First-principles data

## C49 TiSi2 (space group Cmcm), averaged over orientations, single crystal with fully diffuse surfaces
RPBE + a Boltzmann size-effect model results
remark: not checked against measurements; its bulk resistivity comes from a calculation that missed its lab check
295 K resistivity of a 5 nm-thick film: 49.6 uOhm cm
295 K resistivity of a 10 nm-thick film: 36.7 uOhm cm
295 K resistivity of a 20 nm-thick film: 29.6 uOhm cm
295 K resistivity of a 50 nm-thick film: 25.2 uOhm cm

## hexagonal NbB2, (10-10) surface orientation, [-12-10] transport direction, no grain boundaries, purely diffuse surface scattering
r2SCAN + a Boltzmann size-effect model results
remark: not checked against measurements; its bulk resistivity comes from a calculation that missed its lab check
295 K resistivity of a 5 nm-thick film: 15.4 uOhm cm
295 K resistivity of a 10 nm-thick film: 12.7 uOhm cm
295 K resistivity of a 20 nm-thick film: 11.2 uOhm cm

## hexagonal TaSi2, (10-11) single crystal, in-plane transport perpendicular to [-12-10], fully diffuse surface scattering (p = 0)
r2SCAN + a Boltzmann size-effect model results
remark: not checked against measurements; its bulk resistivity comes from a calculation that missed its lab check
295 K resistivity of a 5 nm-thick film: 57.9 uOhm cm
295 K resistivity of a 10 nm-thick film: 42.0 uOhm cm
295 K resistivity of a 20 nm-thick film: 33.4 uOhm cm

## Mg (space group Im-3m, no. 229), (110) single crystal, in-plane transport perpendicular to [1-11], fully diffuse surface scattering (p = 0)
r2SCAN + a Boltzmann size-effect model results
remark: the phonons aren't converged; the lattice has imaginary phonons at 295 K in one or more functionals
295 K resistivity of a 5 nm-thick film: 13.6 uOhm cm
295 K resistivity of a 10 nm-thick film: 10.2 uOhm cm
295 K resistivity of a 20 nm-thick film: 8.21 uOhm cm